{"compound": "otherwise clean Ge(001)-2×1 with an in-plane strain of −1.5%", "system": "reaction SiH2Cl* → SiHCl* + H* (decomposition of an adsorbed fragment; the group's H moves to a surface Ge atom that is three or more bonds from its site, and its Si atom bonds to a surface Ge atom that is two bonds from its site) at the two atoms of one dimer (Ge-SiH2Cl and Ge-Cl), 2.48 nm² cell", "method": "r2SCAN+rVV10", "remark": "this method missed its lab check on barriers; a higher saddle may lie on the way; a lower path may exist; a state with two lone dangling bonds may have a lower, spin-polarized form; other bonds change too; the reference surface relaxed to a lower form; the surface rearranged as it relaxed", "activation barrier [eV]": 1.92, "backward reaction barrier [eV]": 1.61}
{"compound": "amorphous SiO2 with 4.1 OH per nm²", "system": "reaction O-H* + O-TiI3* → (O)2TiI2* + HI (later ligand exchange; following O-H* + TiI4 → O-TiI3* + HI; the grafted Ti is bonded to one O and one OH of the surface), 1.45 nm² cell", "method": "rev-vdW-DF2//r2SCAN+rVV10", "remark": "r2SCAN+rVV10 missed its lab check on barriers; one patch of a glass that a learned potential made", "activation barrier [eV]": 0.45, "reverse activation energy from the adsorbed products [eV]": 0.38}
{"compound": "hydroxylated α-Al2O3(0001), with 15.3 bridging OH per nm²", "system": "reaction O-InMe2* + H2O → O-InMe(OH)* + CH4 (co-reactant's ligand exchange; following O-H* + InMe3 → O-InMe2* + CH4; the grafted In is bonded to one O and one OH of the surface), 1.37 nm² cell", "method": "HSE06-D3(BJ)//r2SCAN+rVV10", "remark": "r2SCAN+rVV10 missed its lab check on barriers", "reaction barrier with respect to the adsorbed initial state [eV]": 1.08, "ΔE‡ relative to separated reactants [eV]": 0.40, "reverse activation energy relative to the adsorbed products [eV]": 1.28}
{"compound": "amorphous InGaZnO4 with 6.9 × 10¹⁴ OH groups/cm²", "system": "reaction OH* + EtSH → SEt* + H2O (surface group's replacement), 1.16 nm² cell", "method": "RPBE//r2SCAN+rVV10", "remark": "not checked against measurements; one patch of a glass that a learned potential made", "reaction barrier with respect to the adsorbed initial state [eV]": 0.46, "ΔE‡ relative to separated reactants [eV]": 0.84, "reverse activation energy relative to the adsorbed products [eV]": 0.64}
{"compound": "amorphous SiO2 with one OH group to six Si (modelled as Si36O75H6)", "system": "reaction Si-O + HBr → Si-Br + H-O of one molecule with one Si-O bond, at the bond with the lowest transition state found", "method": "rev-vdW-DF2 on r2SCAN+rVV10 geometries", "remark": "barely checked against measurements; the glass is a bond-switching model; probably about 0.2 eV too low, to judge by coupled cluster on molecules; a higher saddle may lie on the way", "activation energy relative to the molecule's lowest-energy state next to the bond [eV]": 1.05}
{"compound": "amorphous Si2N2O with 1.7 NH2, 3.4 OH and 3.4 NH per nm²", "system": "etch step (*NH)(*O)Si(OH)2 + H2O(g) + H2O(g) → (*NH)Si(OH)3 + *OH + H2O(g) (H2O breaking the Si-O back bond, with a second H2O as the proton's relay; once the site has reacted with 1 H2O), at the Si that starts bonded to O at 1.62, O at 1.63, O at 1.66 and N at 1.71 Å, whose 1.66 Å bond breaks, 1.18 nm² cell", "method": "rev-vdW-DF2//r2SCAN+rVV10", "remark": "r2SCAN+rVV10 missed its lab check on barriers; a higher saddle may lie on the way; its edge-sharing tetrahedra may be unusually reactive; one patch of a glass that a learned potential made; one site of one small amorphous model; the saddle covers only a later part of the step; the surface is metastable, as it has a lower form", "activation energy E_a with respect to the adsorbed reactant state [eV]": 2.25, "E(TS) − E(separated reactants) [eV]": 0.75}
{"compound": "otherwise H-terminated diamond (110) surface", "system": "reaction C2H2(g) → C2H2* (addition to dangling bonds; one C atom bonds to each site) at two top atoms that face each other across a trough (bare C and bare C), 1.07 nm² cell", "method": "rev-vdW-DF2//r2SCAN+rVV10", "remark": "r2SCAN+rVV10 missed its lab check on barriers", "energy barrier measured from the adsorbed state [eV]": 0.47, "apparent activation energy (TS relative to the separated reactants) [eV]": 0.23, "backward reaction barrier [eV]": 4.94, "overall reaction barrier, maximum energy rise from any state to a subsequent state [eV]": 0.47}
{"compound": "m-HfO2(-111) surface with mixed hydroxylation, 2.3 bridging and 2.3 terminal OH per nm²", "system": "reaction O-AlMe(OiPr)* + H2O → O-Al(OH)(OiPr)* + CH4 (co-reactant's ligand exchange; following O-H* + AlMe2(OiPr) → O-AlMe(OiPr)* + CH4; the grafted Al is bonded to one O and one OH of the surface), 1.31 nm² cell", "method": "HSE06-D3(BJ)//r2SCAN+rVV10", "remark": "r2SCAN+rVV10 missed its lab check on barriers; a higher saddle may lie on the way; the barrier may be largely the molecule's release from another site", "energy barrier measured from the adsorbed state [eV]": 1.81, "apparent activation energy (TS relative to the separated reactants) [eV]": 0.49, "reverse activation energy from the adsorbed products [eV]": 2.14}
{"compound": "bare TiN(100)", "system": "reaction Si(OEt)4 → Si(OEt)3* + OEt* (dissociative adsorption), 1.16 nm² cell", "method": "r2SCAN+rVV10", "remark": "this method missed its lab check on barriers; a higher saddle may lie on the way; crowded by its periodic images", "energy barrier measured from the adsorbed state [eV]": 1.33, "apparent activation energy (TS relative to the separated reactants) [eV]": -1.39, "backward reaction barrier [eV]": 0.64, "overall reaction barrier, maximum energy rise from any state to a subsequent state [eV]": 1.33}
{"compound": "otherwise hydrogen-terminated Si(001) 2x1 surface with rebonded SB-type steps", "system": "reaction CH3* + H* → CH4(g) (recombinative desorption) at the two atoms of the upper terrace's last dimer (Si-CH3 and Si-H), 4.73 nm² cell", "method": "HSE06-D3(BJ)//r2SCAN+rVV10 with a ωB97M-V cluster correction", "remark": "r2SCAN+rVV10 missed its lab check on barriers; a bare dimer is flat rather than buckled in some state", "activation barrier [eV]": 3.11}
{"compound": "amorphous MgSiO3", "system": "reaction Si-O + H2 → Si-H + H-O of one molecule with one Si-O bond, at one 1.63 Å bond picked as typical, with the attacked Si bonded to 4 O, and the leaving O to 1 Si and 2 Mg at angles of 117° and 125° to the bond", "method": "rev-vdW-DF2 on r2SCAN+rVV10 geometries", "remark": "barely checked against measurements; a learned potential made the glass; other bonds change too; probably about 0.2 eV too low, to judge by coupled cluster on molecules; the search is unsure in glasses with a metal; the highest of 3 saddles; includes the molecule's move from another atom, where it may react more easily; a higher saddle may lie on the way", "activation energy relative to the molecule's lowest-energy state next to the bond [eV]": 1.95}
{"compound": "bare Ir(111) facet", "system": "reaction SiMe3(NMe2) → SiMe3* + NMe2* (dissociative adsorption), 1.02 nm² cell", "method": "rev-vdW-DF2//r2SCAN+rVV10", "remark": "r2SCAN+rVV10 missed its lab check on barriers; a structure isn't fully relaxed", "energy barrier measured from the adsorbed state [eV]": 1.05, "apparent activation energy (TS relative to the separated reactants) [eV]": -0.04, "backward barrier from an intermediate [eV]": 1.28, "overall reaction barrier, maximum energy rise from any state to a subsequent state [eV]": 1.05}
{"compound": "bare β-Si3N4(10-10)", "system": "etch step SF6(g) → F (on 1 Si) + SF5 (near the surface, with no covalent bond to it), with the surface's N-Si and N-Si parted (SF6 breaking its S-F bond), 1.32 nm² cell", "method": "r2SCAN+rVV10", "remark": "not checked against measurements; no saddle was found; the barrier from the intact adsorbed state is unknown", "activation energy relative to the start of the reaction path [eV]": 0.00}
{"compound": "clean (10-10)-oriented AlN surface", "system": "reaction GeH4(g) → GeH3* + H* (dissociative adsorption; GeH3 goes to the Al atom and H to the N atom) at two top atoms that face each other across a trough (bare Al and bare N), 1.23 nm² cell", "method": "HSE06-D3(BJ)//r2SCAN+rVV10", "remark": "r2SCAN+rVV10 missed its lab check on barriers", "energy barrier measured from the adsorbed state [eV]": 0.36, "apparent activation energy (TS relative to the separated reactants) [eV]": -0.33, "backward reaction barrier [eV]": 1.84}
{"compound": "GaF3(01-12) at its fivefold site", "system": "ligand transfer F* + HCOOH → HCOO* + HF, which hands HCOO to a top Ga atom (originally bonded to 5 F), 2.01 nm² cell", "method": "rev-vdW-DF2//r2SCAN+rVV10", "remark": "r2SCAN+rVV10 missed its lab check on barriers; a lower path may exist", "energy barrier from the adsorbed state [eV]": 1.22, "energy of the transition state relative to the isolated reactants [eV]": -0.42, "reverse activation energy from the adsorbed products [eV]": 1.76, "effective barrier including desorption, defined as the largest rise from any state to a later state [eV]": 1.22}
{"compound": "amorphous ZrSiO4", "system": "reaction Si-O + H2 → Si-H + H-O of one molecule with one Si-O bond, at the bond with the lowest transition state found", "method": "r2SCAN+rVV10", "remark": "barely checked against measurements; a learned potential made the glass; probably about 0.2 eV too low, to judge by coupled cluster on molecules; the search is unsure in glasses with a metal; the attacked bond doesn't fully break", "activation energy relative to the molecule's lowest-energy state next to the bond [eV]": 1.36}